Simulation summary

r2SCAN meta-GGA predicts that FeGe<sub>2</sub> (I4/mcm) has a modulus of rigidity of 88 GPa and a modulus of elasticity of 212 GPa.